DFT results

According to r²SCAN with spin-orbit coupling, AlMg2AgTe4 (space group I-42m) has an overall single-axis fraction of the VBM spin texture (r2SCAN) of 50 %, a r2SCAN spin splitting at the conduction band minimum of 0.000 meV, a r2SCAN k-linear spin-splitting coefficient at the CBM of 0.02 eV Å, a relative weight of the Rashba component in the r2SCAN conduction-band-edge spin texture of 0.00 % and a valley splitting energy at the top of the valence band with the r2SCAN meta-GGA of 0.000 meV.

At the r²SCAN+U level, MnTa2P6O21 (space group P21/c) shows a formation energy per atom of -2.64 eV/atom.

At the r²SCAN+D4 level, a (001)-oriented ZnHPTeO6 surface (space group P21) shows a surface formation energy of 0.38 J/m^2.

According to DFT (r2SCAN), a (112)-oriented PtNi2Ti surface (space group Cmcm) (non-spin-polarized) has a surface formation energy of 2.41 J/m^2.

According to the study of adsorption in HSE06+D4 (starting from r²SCAN+rVV10's structures), a (130)-oriented HfCuCsSe3 surface (space group Cmcm) (slab: large) has a CO adsorption energy (HSE06+D4) of -0.79 eV.

At the G0W0 from r²SCAN (with r²SCAN's spin-orbit coupling added) level, Ba6AsH6I3 (space group R-3m) shows a calculated minimum direct band gap (G0W0+SOC) of 2.41 eV and a calculated minimum direct gap minus fundamental gap from G0W0 with spin-orbit coupling of 0.02 eV.

At the DFT (r2SCAN) level, Zr6Hf5N15 (space group C2/m) shows a shear elastic modulus of 108 GPa and an E-modulus of 272 GPa.

At the DFT (r2SCAN) level, MgSr3Ge5O14 (space group P321) shows a theoretical density of 4.78 g/cc, an energy above the lowest-energy combination of other phases of -2 meV atom⁻¹ and a cohesive energy E_c of 5.29 eV/atom.